{"compound": "CaRu₄Sn₆", "space_group": "I4̄2m, No. 121", "system": "(001)-oriented surface, 14.7 Å slab", "method": "r2SCAN", "WF [eV]": 4.66}
{"compound": "La₃AgO₆", "space_group": "P2/m, No. 10", "system": "(110)-oriented surface, 12.7 Å slab", "method": "r²SCAN+D3(BJ)-ATM", "conduction band minimum below the vacuum level [eV]": 4.20}
{"compound": "SrGaAlSe₄", "space_group": "P4/nbm, No. 125", "system": "(101)-oriented surface, 7.2 Å slab", "method": "PBEsol", "calculated minimum direct band gap [eV]": 1.938}
{"compound": "KSnH", "space_group": "P1̄, No. 2", "method": "HISS", "calculated max. energy gap near EF [eV]": 1.021, "calculated energy separation between the highest filled and lowest empty states [eV]": 1.021}
{"compound": "InAl₂N₂P", "space_group": "Cm, No. 8", "system": "neutral phosphorus-site vacancy (V(P)) (next to 4 Al), 36 atoms per supercell, pure elements as reference", "method": "r2SCAN", "E_form [eV]": 3.43}
{"compound": "La₄Rh", "space_group": "I4₁/amd, No. 141", "method": "r2SCAN", "a-axis length [angstrom]": 8.887, "c [angstrom]": 8.774}
{"compound": "Fe3PtN", "space_group": "R-3m", "system": "P substituting for N, 1 in 7", "method": "PBEsol", "substitution energy [eV]": 2.26}
{"compound": "Zr8Au", "space_group": "I4/mmm", "system": "(001) surface, 4.2 Å film", "method": "r²SCAN+SOC", "remark": "doubtful", "density of states within about 0.2 eV of the Fermi energy [states/eV per atom]": 0.812}
{"compound": "Ge₇Si₃C₄", "space_group": "Cm, No. 8", "system": "neutral germanium-site vacancy (V(Ge)) (site 3 of 7), supercell of 42 atoms", "method": "r2SCAN", "density of states within about 0.4 eV of the Fermi energy [states/eV per atom]": 0.197}
{"compound": "Mg₂Cd₄SeS₄Te", "space_group": "Cm, No. 8", "method": "MS0", "remark": "doubtful: it includes the strain energy of another functional's geometry", "formation energy per atom [eV per atom]": -0.86}
{"compound": "MgZrPd₂", "space_group": "Fm3̄m, No. 225", "system": "(110)-oriented surface, 4.6 Å slab", "method": "PBEsol", "WF [eV]": 3.90}
{"compound": "AgZn₂AlTe₄", "space_group": "I4̄2m, No. 121", "system": "indium dopant on an aluminum site (In(Al)), substituted fraction x = 1/4", "method": "r2SCAN", "a-axis length [angstrom]": 6.245, "c [angstrom]": 12.30, "⟨dNN⟩ (dopant site, 4-fold coordination) [angstrom]": 2.789, "volume change per atom [%]": 1.345}
{"compound": "HfNb₂TiO₈", "space_group": "Pm, No. 6", "system": "neutral niobium-site vacancy (V(Nb)) (site 1 of 2), 24 atoms per supercell, pure elements as reference", "method": "r2SCAN", "E_form [eV]": 6.44}
{"compound": "HfVS₂Se₂", "space_group": "Cm, No. 8", "system": "sheet, 1-layer", "method": "HSE06+D3(BJ)", "remark": "doubtful: it includes the strain energy of another functional's geometry", "formation energy per atom [eV per atom]": -1.14}
{"compound": "BaCaSn", "space_group": "Pnma, No. 62", "system": "(001)-oriented surface, 4.8 Å slab", "method": "HSE03", "calculated minimum direct band gap [eV]": 0.680}
{"compound": "CaPd₁₂", "space_group": "P6/mmm, No. 191", "system": "nickel dopant on a palladium site (Ni(Pd)) (10-fold site), substituted fraction x = 1/36", "method": "PBEsol", "substitution energy [eV]": 0.04}
{"compound": "AgAlSSe", "space_group": "I2₁2₁2₁, No. 24", "system": "mercury dopant on an aluminum site (Hg(Al)), substituted fraction x = 1/8", "method": "r2SCAN", "remark": "doubtful: the moment doesn't fit the electron count, so bands are partly filled on this k-mesh", "calculated max. energy gap near EF [eV]": 1.729, "calculated energy separation between the highest filled and lowest empty states [eV]": 0.000}
{"compound": "Cu₈Al₃", "space_group": "C2/m, No. 12", "system": "(100)-oriented surface, 8.0 Å slab", "method": "r2SCAN", "WF [eV]": 4.43}
{"compound": "In₃AlPAs₃", "space_group": "Pmm2, No. 25", "system": "gallium dopant on an aluminum site (Ga(Al)), substituted fraction x = 1/4", "method": "SG4", "substitution energy [eV]": 0.28}
{"compound": "Ni2Si", "system": "(100) film, about 8 Å thick", "method": "PBEsol+DMFT", "largest paramagnetic-state d-shell local moment at long times [μB]": 0.047, "maximum instantaneous local moment of a d shell [μB]": 0.983, "quasiparticle mass renormalization": 1.234}
{"compound": "Nb₄FeP", "space_group": "P4/mcc, No. 124", "system": "zirconium dopant on a niobium site (Zr(Nb)), substituted fraction x = 1/16", "method": "HSE06", "substitution energy [eV]": 0.05}
{"compound": "Zn3CdTa2N6", "space_group": "C2", "method": "HSE06", "remark": "doubtful: it includes the strain energy of another functional's geometry", "formation energy per atom [eV per atom]": -0.40}
{"compound": "Fe₆SnSi", "space_group": "P4/mmm, No. 123", "system": "antimony dopant on a tin site (Sb(Sn)), substituted fraction x = 1/4", "method": "PBEsol", "density of states within about 0.4 eV of the Fermi energy [states/eV per atom]": 0.882, "spin polarization near EF [%]": -13.22, "net spin magnetic moment per cell [μB]": 43.1, "largest atomic spin magnetic moment [μB]": 2.667}
{"compound": "Sr₄SiGe₃", "space_group": "Pmm2, No. 25", "system": "gallium dopant on a germanium site (Ga(Ge)) (site 1 of 3), substituted fraction x = 1/12", "method": "r2SCAN", "a-axis length [angstrom]": 4.164, "b [angstrom]": 4.833, "c [angstrom]": 11.38, "⟨dNN⟩ (dopant site, 2-fold coordination) [angstrom]": 2.630, "volume change per atom [%]": 0.376}